C2H5F6N2Sb (space group P2_1/c) | r2SCAN+rVV10 | nearest neighbours (N–H): 1.02 Å | nearest neighbours (C–H): 1.09 Å | nearest neighbours (C–N): 1.15 Å | nearest neighbours (Sb–F): 1.89 Å
Rh2PtSn4 (space group R-3m) | r²SCAN | bulk modulus: 131 GPa
Ba2LaAg (space group P4mm) | r²SCAN | states at the Fermi level: 0.85 per eV per atom
Co2P2O7 (space group P2_1/c) | r2SCAN+U | distance to the next valence band of its spin: 0.00 eV
Ni7Ge3 (space group C2/m) | r²SCAN | resistivity times mean free path along worst axis: 19.0 ×10⁻¹⁶ Ω m²
Ba2Ce3S8 (space group C2/m) | r2SCAN+rVV10 | electrons per atom (filled shells, Ba 5p): 6.0 | band centre from the valence band top (filled shells, Ba 5p): -11.64 eV | electrons per atom (filled shells, Ce 5d): 2.1 | electrons per atom (filled shells, Ce 4f): 1.0 | band centre from the valence band top (filled shells, Ce 4f): -0.57 eV | electrons per atom (filled shells, S 3p): 4.7
PdSCl4 (space group C2/c) | r2SCAN+rVV10 | nearest neighbours (S–Cl): 2.03 Å | nearest neighbours (Pd–Cl): 2.31 Å
Ca4HgCdPb2 (space group R-3m) | r²SCAN | reflectance (450 nm): 48 % | reflectance (550 nm): 62 % | reflectance (633 nm): 71 % | reflectance (650 nm): 71 %